First-principles data

With r2SCAN+rVV10 with HSE06 band edges, we obtain for cubic KBr(100) covered by half-Heusler YPtSb(100) a valence offset (film less substrate) of 4.71 eV and a conduction offset (film less substrate) of -0.161 eV.
With r2SCAN+rVV10 with HSE06 band edges, we obtain for orthorhombic AlInN2(010) [wurtzite (10-10)] covered by tetragonal ZnGa2S4(100) a valence offset (film less substrate) of -0.114 eV and a conduction offset (film less substrate) of 0.943 eV.
Calculations on Cmcm Ta3N5(110) on Pmc21 AlInN2(010) [wurtzite (10-10)] with r2SCAN+rVV10 with HSE06 band edges yield a valence offset (film less substrate) of 0.466 eV and a conduction offset (film less substrate) of 0.186 eV.
Calculations on R-3 NaBiO3(0001) on P-3m1 MgI2(0001) with r2SCAN+rVV10 with HSE06 band edges yield a valence offset (film less substrate) of -0.290 eV and a conduction offset (film less substrate) of -1.79 eV.
With r2SCAN+rVV10 with HSE06 band edges, we obtain for monoclinic TaON(100) covered by tetragonal PtS(112), fit 2 a valence offset (film less substrate) of 2.62 eV and a conduction offset (film less substrate) of 1.11 eV.
With r2SCAN+rVV10 with HSE06 band edges, we obtain for orthorhombic Cs2Se3(010) covered by cubic C(100) a valence offset (film less substrate) of -1.35 eV and a conduction offset (film less substrate) of 2.32 eV.
Calculations on rhombohedral NaHoS2(10-14) covered by cubic RbF(100) with r2SCAN+rVV10 with HSE06 band edges (remark: 4f levels left out) yield a valence offset (film less substrate) of -4.97 eV and a conduction offset (film less substrate) of -0.339 eV.
With r2SCAN+rVV10 with HSE06 band edges, we obtain for orthorhombic GeSe(100) covered by post-perovskite CaPtO3(010) a valence offset (film less substrate) of -1.31 eV and a conduction offset (film less substrate) of 0.463 eV.
Calculations on tetragonal AlInP2(112) [zincblende (110)] covered by half-Heusler YNiSb(110) with r2SCAN+rVV10 with HSE06 band edges yield a valence offset (film less substrate) of 0.967 eV and a conduction offset (film less substrate) of -0.819 eV.
Calculations on Pmc21 AlInN2(010) [wurtzite (10-10)] on Pmn21 Ag3AsS4(110) with r2SCAN+rVV10 with HSE06 band edges yield a valence offset (film less substrate) of -0.177 eV and a conduction offset (film less substrate) of 0.750 eV.
Calculations on orthorhombic PdF4(100) covered by rhombohedral MoS2(0001) with r2SCAN+rVV10 with HSE06 band edges yield a valence offset (film less substrate) of 1.94 eV and a conduction offset (film less substrate) of 0.400 eV.
With r2SCAN+rVV10 with HSE06 band edges, we obtain for cubic BaSnO3(100) covered by tetragonal PdS(001) a valence offset (film less substrate) of 1.27 eV and a conduction offset (film less substrate) of -0.432 eV.
Calculations on Pnma LaAsTe(101) on Fm-3m SrSe(100) with r2SCAN+rVV10 with HSE06 band edges yield a valence offset (film less substrate) of 1.25 eV and a conduction offset (film less substrate) of -1.23 eV.
Calculations on Fm-3m CaO(100) on I-42d CdSiAs2(110) with r2SCAN+rVV10 with HSE06 band edges yield a valence offset (film less substrate) of -1.28 eV and a conduction offset (film less substrate) of 2.58 eV.
With r2SCAN+rVV10 with HSE06 band edges, we obtain for cubic BaSnO3(100) covered by P-AuBr(001) a valence offset (film less substrate) of 0.339 eV and a conduction offset (film less substrate) of 0.258 eV.
Calculations on rhombohedral SbI3(10-11) covered by tetragonal KInTe2(211) with r2SCAN+rVV10 with HSE06 band edges yield a valence offset (film less substrate) of 0.777 eV and a conduction offset (film less substrate) of 0.198 eV.
With r2SCAN+rVV10 with HSE06 band edges, we obtain for TiO2(100) [P4_2/mnm] covered by rhombohedral AgInO2(01-12) a valence offset (film less substrate) of 1.10 eV and a conduction offset (film less substrate) of -0.655 eV.
Calculations on Pnma ScAlO3(100) on P41212 SiO2(100) with r2SCAN+rVV10 with HSE06 band edges yield a valence offset (film less substrate) of 1.64 eV and a conduction offset (film less substrate) of 0.621 eV.
Calculations on cubic BaF2(110) covered by cubic GaN(110) with r2SCAN+rVV10 with HSE06 band edges yield a valence offset (film less substrate) of 5.02 eV and a conduction offset (film less substrate) of -0.811 eV.
Calculations on hexagonal BN(0001) covered by monoclinic Cu2SnS3(010) with r2SCAN+rVV10 with HSE06 band edges yield a valence offset (film less substrate) of 1.18 eV and a conduction offset (film less substrate) of -3.73 eV.
Calculations on cubic PbSe(100) covered by orthorhombic InI(010) with r2SCAN+rVV10 with HSE06 band edges yield a valence offset (film less substrate) of -0.0827 eV and a conduction offset (film less substrate) of 1.02 eV.
With r2SCAN+rVV10 with HSE06 band edges, we obtain for fergusonite PrNbO4(110) covered by SiO2(001) [P4_12_12] (remark: 4f levels left out) a valence offset (film less substrate) of -0.581 eV and a conduction offset (film less substrate) of 1.74 eV.
With r2SCAN+rVV10 with HSE06 band edges, we obtain for cubic CaS(100) covered by trigonal SrMg2Bi2(0001) a valence offset (film less substrate) of 2.92 eV and a conduction offset (film less substrate) of 0.0920 eV.
Calculations on cubic Cu3TaS4(110) covered by hexagonal WS2(0001) with r2SCAN+rVV10 with HSE06 band edges yield a valence offset (film less substrate) of -0.228 eV and a conduction offset (film less substrate) of -1.57 eV.